compound & symmetry & system & method & result \\
\hline
monoclinic CaMgIn₂I₆ & Pm & - & mBJ & hole mass (harmonic mean over directions) 0.814 m_e \\
tetragonal Ru₂NiAl₂ & I4mm & - & r²SCAN+rVV10 & density of states within about 0.4 eV of the Fermi level 1.004 states/eV per atom \\
trigonal Hf₂CoCuGe₂ & P3m1 & - & DFT (r2SCAN) & volume 15.6 Å³/atom \\
tetragonal K₄H₃F & I4/mmm & under 1.5 GPa pressure & PET-MAD-S 1.6 (machine-learned potential) & volume 19.7 Å³/atom \\